Calculated properties

α-cristobalite SiO₂(101) with a surface Si–CH₃ density of 4.9 nm⁻², C atom (in C4F6; bonded to 2 F and C) of reacted hexafluorobutadiene (turned into C5H3F6 (with CH3 from the slab, on Si)), at a coverage of 0.61/nm²
functional: PBEsol ΔSCF on r2SCAN+rVV10 geometries
remark: its lab check passed, but had no case like this; other products may be lower
C 1s binding energy (referenced to the vacuum level of the adsorbate-free surface, calibrated to one measured line): 294.41 eV

gaseous NiF(acac), name: (acetylacetonato)fluoronickel
functional: ωB97M-V//ωB97X-D3(BJ)
remark: not checked against measurements; a ground state's spin is unsure; spin-contaminated
adiabatic ionization energy: 8.79 eV

a single Ti adatom on bare tetragonal W2N(001), of the β-Mo2N type
functional: RPBE
remark: the same calculation in r2SCAN+rVV10 missed its lab check on metal adatoms; the adatom is metastable, as it's lower once it enters or rearranges the surface; the surface is metastable, as it has a lower form
E_ads (vs. isolated atom, negative = bound): -4.369 eV

the aqueous oxidation of the Ge-H bond of GeH(GeH3)F-H (a cluster model of germanium) by peracetic acid, 3 further explicit waters, etchant at 1 mol/L, multistep oxidation
functional: ωB97M-V/SMD//B3LYP-D4
remark: this method missed its lab check; no saddle was found, so a constrained structure stands in for it
Gibbs free energy of the first transition state (Ge-O bond formation) relative to the separated reactants at 25 °C: 29.6 kJ mol⁻¹